Crystal	Space group	measured	Theory	Lattice constant a [Å]	c-axis lattice parameter [Å]	Crystal density [g/cm^3]	Nearest-neighbor distance averaged over all atoms [Å]	Mean interlayer d-spacing [Å]
TaSe2 (tantalum diselenide)	P6_3/mmc	a = 3.434, c = 12.692 Å (2H), density = 8.66 g/cm³ (2H)	PBE+D3(BJ)	3.422	12.67	8.759	2.595	6.335